the aqueous cleavage of the Si-O bond of Si(CH=CH2)(CH3)2-OSiH3 (a cluster model of a silylated oxide or low-k film) by water (microsolvated by 3 additional waters, in pure water, direct adduct-free channel) was studied in LC-ωPBE-D3(BJ)/SMD//B3LYP-D4 (remark: this method missed its lab check), where its free energy of the pre-reaction complex with respect to the isolated reactants at 25 °C equals 20.9 kJ mol⁻¹, its G(TS) − G(separated reactants) at 25 °C for forming Si-O, breaking Si-O and transferring 4 H equals 136.9 kJ mol⁻¹ and its Gibbs free energy change from the separated reactants to the product complex at 25 °C equals 30.6 kJ mol⁻¹. Within ωB97M-V/SMD//B3LYP-D4, the aqueous cleavage of the Si-O bond of Si(OH)2-O in the ring Si(OH)2O(SiH2O) (a cluster model of strained SiO2) by HF with HCl (3 further explicit waters, etchant at 1 mol/L, its parts already together, associative path) (remark: this method missed its lab check) is found to have a free energy of the pre-reaction complex with respect to the isolated reactants at 25 °C of 15.8 kJ mol⁻¹, a ΔG_TS1 relative to the sum of the isolated reactants (Si–F bond making, T = 25 °C) of 27.4 kJ mol⁻¹ and a Gibbs free energy change from the separated reactants to the product complex at 25 °C of -107.9 kJ mol⁻¹. A tin atom occupying a zinc lattice site (Sn_Zn) in zinc blende SZn (lowest-energy structure taken separately for each charge) was studied in HSE06 (remark: not checked against measurements), where its charge-state +1 relaxation volume, Fermi level pinned to the valence band edge equals 18.9 Å³, its charge-state +1 relaxation volume, Fermi level pinned to the conduction band edge equals 29.0 Å³, its formation energy shift per percent of tensile biaxial (001) strain, q = +1, at EF = EV equals -73 meV/% and its strain derivative of the defect formation energy under uniaxial tension along [110], charge state +1, Fermi level at the VBM equals -37 meV/%. an adatom of Hf on free-standing monolayer 1T-HfS2 was studied in r2SCAN+rVV10 (remark: depends on the cell's size; not checked against measurements), where its E_f (q = 0) vs. hcp Hf equals 1.65 eV, its zero-charge formation energy in Hf-rich growth conditions equals 1.65 eV and its zero-charge formation energy in S-rich growth conditions equals 6.86 eV. a lone S ad-atom on Al(100) was studied in transition-state theory on r2SCAN+rVV10 (remark: this method missed its lab check on barriers; only a scale, as the barrier is under 3 kT), where its surface-diffusion hop rate per path, lowest-barrier direction, 400 °C equals 2.2e+11 s⁻¹. a freestanding (-201)-oriented film of θ-phase Al2O3 (C2/m, 6 cation layers thick) (2×1 slab with H2O adsorbed on both sides, 2 per 41 Å² on each, indexed to a 11.8 × 2.9 × 5.6 Å cell) was studied in one-shot HSE06 on r2SCAN+rVV10 orbitals and geometries (remark: not checked against measurements; sensitive to the arrangement of H), where its Δ(E_vac − E_VBM) relative to the bare film (bulk VBM, mean of the two faces) equals -0.22 eV. Within ωB97M-V/SMD//B3LYP-D4, the wet-etch step in which HF in water breaks the Ge-O bond of Ge(OH)3-OSiH3 (cluster model of the oxide formed on SiGe) (1 further explicit water, etchant at 1 mol/L, associative path) (remark: this method missed its lab check) is found to have a Gibbs free energy of activation ΔG‡ at 25 °C for the greatest climb from the reactants or any previously reached minimum of 45.0 kJ mol⁻¹, a log₁₀(k_TST/s⁻¹) per bond (25 °C, [etchant] = 1 M) of 4.9 and a per-bond log_10(k_TST/L mol⁻¹ s⁻¹) at 25 °C in the dilute limit of 4.9. Within r2SCAN+rVV10, HfO2 in the orthorhombic Pbcn structure with 6.25% La and 6.25% Nb substitution on the cation sublattice (epitaxially strained to the (001) plane of the polar phase at 0% biaxial strain, in its own lowest-energy orientation, single Hf28La2Nb2O64 SQS) is found to have an effective CN of La of 6.3, an average bond distance of La to its bonded neighbors of 2.380 Å, an effective CN of Hf of 5.8, an average bond distance of Hf to its bonded neighbors of 2.094 Å, an effective CN of Nb of 5.4 and an average bond distance of Nb to its bonded neighbors of 1.988 Å. Within r2SCAN with a full core hole, an O atom (neighbours In at 2.07 Å (which has 6 O), In at 2.13 Å (6 O), In at 2.15 Å (6 O)) in amorphous In-Ga-Zn oxide (In:Ga:Zn = 3:1:2) (defect-free, quenched sample 5, 1 eV broadening, energy scale calibrated to ZnO's measured peak) (remark: such values missed their lab check; a learned potential made the glass) is found to have a rising-edge energy at 0.25 Mb in the O K-edge absorption spectrum of 531.21 eV, a center of gravity of the O K-edge absorption from 528 to 548 eV of 537.92 eV, an O K-edge NEXAFS peak position (1st of 2) of 533.0 eV and a position of the 2nd of 2 oxygen K-edge absorption peaks of 538.0 eV. Bi_2 cluster on β-Si3N4(10-10) with 4.5 NH2 and 4.5 NH groups per nm² (lowest-lying isomer found, unreacted with the support) was studied in HSE06+D3(BJ)//r2SCAN+rVV10 (remark: the same calculation in r2SCAN+rVV10 missed its lab check; may include a change of the surface itself), where its −E_form per atom of the adsorbed cluster, relative to isolated adatoms (positive = stable) equals 1.24 eV, its detachment energy of one atom to an isolated adatom equals 2.48 eV and its per-atom atomization energy of the supported cluster, to free atoms and the bare surface equals 1.75 eV. An arsenic atom occupying an aluminum lattice site (As_Al) in wurtzite AlN (spin-1/2 defect with q = -1, phonon-electron scattering omitted, mean over crystal directions) was studied in r2SCAN + T-matrix and Boltzmann transport (remark: this method missed its lab check on dopants that give free carriers; the defect's scattering is probably a little low; leaves out scattering by the defect's spin or reorientation; rough, as it's largely extrapolated to long waves), where its κph (T = 300 K, n_def = 1 × 10²¹ cm⁻³) equals 32.8 W/(m·K). The aluminum-fluorine pair (Al_Si–F_O) in hafnon (HfO4Si) (charge -1, spin 1/2, about Cs symmetry, nucleus: Si with 4 O at 1.60 to 1.63 Å, 3.6 Å from the atom with the most spin) was studied in DD-PBE0 on HSE06 geometries (remark: this charge is never the stable one), where its net unpaired spin inside the atomic Voronoi polyhedron equals 0.009 electrons. Within r2SCAN, Cu-for-Al substitution at the Σ5 (210)[001] symmetric tilt grain boundary in NiAl of CsCl type (Al-site substitution at the loosest site, GB area per solute 0.73 nm²) (remark: not checked against measurements) is found to have a segregation energy from substitutional solution in the NiAl bulk (negative when the solute is bound) of -0.05 eV. Within r2SCAN+rVV10, the reaction N-TiCl3* + NH2 → N-TiCl2(NH2)* + Cl (ligand's substitution by a radical; following N-H* + TiCl4 → N-TiCl3* + HCl; the grafted Ti is bonded to one N and two NH of the surface) on TiN(111), with a full layer of NH in the places of the next N (in-plane supercell area 0.93 nm²) is found to have a ΔZPE of reaction (separated reactants → separated products) of 0.13 eV. Within ωB97M-V/SMD//B3LYP-D4 with no outer waters, aqueous [Mg(HSO4)(H2O)5]⁺ (octahedral, singlet, ligand bound by 1 sulfuryl O, protonated at sulfuryl O; ligand, in any protonation state: sulfate) is found to have a Wiberg bond index between Mg and the ligand's sulphuryl O of 0.10, a lowest Mg–OH2 Wiberg bond index of 0.08 and a largest Wiberg index between magnesium and any aqua ligand of 0.10. Within PBEsol, the band of the bend of OH bonded to Si (the highest in wavenumber of 3 such; one mode per cell) at the reacting site after the step Hf-O-H* + ZnEt2 → Hf-O-ZnEt* + C2H6 (earlier: HfCl4 binds at O-H and loses Cl as HCl, then H2O replaces the grafted group's Cl with OH, releasing HCl (three times)) on α-cristobalite SiO2(101) slab bearing 4.9 single silanols (≡Si-OH) per square nanometer of surface (1.6 nm² per periodic cell) (remark: such values missed their lab check in r2SCAN+rVV10; another conformer than in r2SCAN+rVV10; the product may have lower forms) is found to have a harmonic wavenumber of 1055 cm^-1.